First-principles data

The band of the Ta-N stretch of N bonded to two C and Ta (2 modes per cell) at the reacting site after the step Ta(NMe2)5 → Ta(NMe2)4* + NMe2* on pristine Ru(0001) (cell area 1.0 nm²) was studied in rev-vdW-DF2 (remark: such values missed their lab check in r2SCAN+rVV10; the product may have lower forms), where its intensity-weighted centroid of the harmonic frequencies equals 308 cm⁻¹. Within r2SCAN+rVV10, the band of the bend of OH bonded to two Hf (the lower in wavenumber of 2 such; 3 modes per cell) at the reacting site before the step O-H* + TiCl4 → O-TiCl3* + HCl on hydroxylated monoclinic HfO2(-111), with 2.3 terminal OH and 2.3 bridging OH per nm² (1.3 nm² cell) (remark: such values missed their lab check in r2SCAN+rVV10) is found to have an intensity-weighted centroid of the harmonic frequencies of 933 cm⁻¹ and a ν̃_harm with H replaced by ²H of 677 cm⁻¹. The band of the antisymmetric Si-O stretch of O bonded to C and Si (mixed with the O-C stretch of CH3 bonded to O; one mode per cell) at the reacting site after the step O-H* + Si(nPr)(OMe)3 → O-Si(OMe)3* + C3H8 on amorphous SiO2 surface model (OH coverage = 4.1 nm⁻²) (cell area 1.5 nm²) was studied in GGA-PBEsol (remark: such values missed their lab check in r2SCAN+rVV10; one small patch, and a learned potential made the glass; the product may have lower forms), where its harmonic wavenumber equals 855 cm⁻¹. The W–H complex (W_Hf–H_i) in ordered Hf0.5Zr0.5O2 (Pc, #7) (polar orthorhombic phase, Hf and Zr in alternate (001) planes, charge 0, C1 symmetry, local vibrational mode: the highest of 3, mainly a stretch of W-H) was studied in PBEsol at r2SCAN's lattice, where its harmonic wavenumber equals 1941 cm⁻¹. Within HSE06 at r2SCAN's lattice, the Ga–N complex (Ga_Al–N_O) in alpha-Al2O3 (R-3c, #167) (charge -1, C1 symmetry, local vibrational mode: the only one) (remark: its lab check passed, but had no case like this) is found to have a harmonic wavenumber of 946 cm⁻¹. The Al–N complex (Al_Zn–N_Se) in ZnSe (zinc selenide) (charge 0, C3v symmetry, local vibrational mode: the highest of 4, shared by the defect's Al and N) was studied in PBEsol at r2SCAN's lattice, where its harmonic frequency calculated in the 64-atom host supercell with one k-point equals 661 cm⁻¹. Within RPBE, N on S's site next to Ta on Mo's site in 2H-MoS2 (P63/mmc) (2H polytype, at the measured lattice, charge -1, Cs symmetry, local vibrational mode: the 3rd highest of 3) is found to have a harmonic wavenumber of 520 cm⁻¹. Within r2SCAN+rVV10, the band of the antisymmetric N-H stretch of NH2 bonded to Si (one mode per cell) at the reacting site after the step N-HfCl(NH2)2* + NH3 → N-Hf(NH2)3* + HCl (earlier: HfCl4 binds at N-H and loses Cl as HCl, then NH3 replaces the grafted group's Cl with NH2, releasing HCl (twice)) on (0001) face of beta-Si3N4 carrying 6.0 NH2 sites and 6.0 NH sites per nm² (cell area 1.5 nm²) (remark: such values missed their lab check in r2SCAN+rVV10; the product may have lower forms) is found to have a harmonic wavenumber of 3572 cm⁻¹, an anharmonic frequency (Morse estimate) of 3414 cm⁻¹ and a ν̃_harm with H replaced by ²H of 2630 cm⁻¹. The band of the Ga-O stretch of O bonded to Ga, In and Sn (mixed with the Sn-O stretch of O bonded to Ga, In and Sn; one mode per cell) at the reacting site before the step O-SnMe3* + H2O → O-SnMe2(OH)* + CH4 (earlier: SnMe4 binds at O-H and loses Me as CH4) on amorphous InGaZnO4 surface model (OH coverage = 6.9 nm⁻²) (cell area 1.2 nm²) was studied in GGA-PBEsol (remark: such values missed their lab check in r2SCAN+rVV10; one small patch, and a learned potential made the glass), where its harmonic wavenumber equals 649 cm⁻¹. The band of the bend of CH bonded to two C and Hf (the 5th highest in wavenumber of 6 such; 6 modes per cell) at the reacting site after the step Si-H* + Hf(MeCp)2Me(OMe) → Si-Hf(MeCp)2(OMe)* + CH4 on H-terminated Si(100)-(2×1) (one H per dimer atom) (cell area 1.2 nm²) was studied in rev-vdW-DF2 (remark: the product may have lower forms), where its intensity-weighted centroid of the harmonic frequencies equals 803 cm⁻¹. The band of the C-H stretch of CH2 bonded to two Mo and O (the lower in wavenumber of 2 such; one mode per cell) at the reacting site after the step OMe* → H2C=O* + H* (earlier: OMe is adsorbed alone) on pristine Mo(110) (cell area 1.1 nm²) was studied in GGA-PBEsol (remark: such values missed their lab check in r2SCAN+rVV10; the product may have lower forms), where its harmonic wavenumber equals 2327 cm⁻¹. Within RPBE at r2SCAN's lattice, Mg on In's site next to P on In's site in zinc-blende InP (F-43m) (charge -1, C1 symmetry, local vibrational mode: the highest of 14 found about its light atoms) (remark: further local modes may be missing) is found to have a harmonic frequency calculated in the 64-atom host supercell with one k-point of 414 cm⁻¹.